antipolar Pbca-HfO2 with 18.8% of the host cations replaced by gallium and 4.69% of the oxygen sites left vacant to compensate, fully relaxed, single Hf26Ga6O61 SQS
functional: r2SCAN+rVV10
effective coordination number of Ga: 5.0
average length of bonds to Ga: 1.965 Å
effective coordination number of Hf: 6.6
average length of bonds to Hf: 2.122 Å
effective coordination number of O: 3.3
average length of bonds to O: 2.088 Å

single Ir adatom on Ir(111) with a 3:1 Ir:Zr mixed surface layer
functional: PBEsol
remark: the same calculation in r2SCAN+rVV10 missed its lab check on metal adatoms; functionals disagree on its spin; the added element's arrangement is assumed
atomic adsorption energy with respect to the isolated atom (negative means binding): -6.600 eV

non-crystalline Ga-Zn oxide of metal composition Ga:Zn = 2:1, O atom (bonded to 2 Ga and 2 Zn; 2.98 Å from the defect) at interstitial H (charge +1; as a hydroxyl; nearest metals Ga at 2.4 Å, Zn at 2.5 Å, Ga at 2.7 Å, Ga at 2.8 Å and Zn at 2.8 Å)
functional: r2SCAN
remark: such values missed their lab check; a learned potential made the glass
¹⁷O QCC (C_Q): 3.64 MHz
asymmetry η_Q of the quadrupole coupling tensor: 0.52

InGaZnO4 with an amorphous structure, O atom (bonded to 2 In and 1 Zn; 3.72 Å from the defect) at an O vacancy holding one H (charge +1; as H on metal; the missing O was bonded to 1 In, 1 Ga and 1 Zn; nearest metals Ga at 2.0 Å, Zn at 2.0 Å, In at 2.5 Å, Zn at 3.2 Å and In at 3.4 Å)
functional: r2SCAN
remark: not checked against measurements; a learned potential made the glass; without the cell's charged background, about 0.2 eV higher per unit of positive charge; with the core hole its sign may differ
ΔE_B(O 1s, initial state) with respect to the pristine-film O average: -0.31 eV
initial-state O 1s core-level binding energy shift relative to the same atom in the defect-free structure: 0.21 eV

bare W(110), C atom (in CH3; bonded to 3 H, and to 3 W of the surface; one of 2 alike) of reacted InMe3 (split into CH3In (on W) and 2 × CH3 (on W)), coverage 0.88 per nm²
functional: PBEsol ΔSCF on r2SCAN+rVV10 geometries
remark: not checked against measurements; other products may be lower
C 1s core-level shift relative to C bonded to 3 H and In in gas-phase InMe3, with the work function of the adsorbate-free surface added: 0.00 eV

amorphous Si3N4, surface groups: 4.3 NH2/nm² + 4.3 NH/nm², reaction NH2* + HexSH → C6H13S* + NH3 (HexSH = hexanethiol), 1.16 nm² supercell
functional: ωB97M-V//r2SCAN+rVV10
remark: r2SCAN+rVV10 missed its lab check on barriers; a higher saddle may lie on the way; its edge-sharing tetrahedra may be unusually reactive; one patch of a glass that a learned potential made; the slab has a lower form
activation energy E_a referenced to the adsorbed state: 1.01 eV
transition-state energy relative to the separated reactants: 0.11 eV

the reaction tmm* → CH2C(CH)CH2* + H* on Al-terminated RuAl(100), tmm: trimethylenemethane
functional: harmonic transition-state theory on optB88-vdW//rev-vdW-DF2
remark: the same calculation in rev-vdW-DF2 missed its lab check on barriers
log10 k_f(200 °C) in s⁻¹: -3.0
log10 k_f(300 °C) in s⁻¹: -0.2
log10 k_f(400 °C) in s⁻¹: 1.8
log10 of the reverse reaction rate per site in s⁻¹ at unit coverages and 300 °C: 4.3

gaseous TeOCl, name: chlorooxotellurium
functional: B2GP-PLYP-D3(BJ)//ωB97X-D3(BJ)
remark: not checked against measurements
ionisation energy (vertical): 8.96 eV
adiabatic ionization potential: 8.98 eV
vertical first electron affinity: 1.95 eV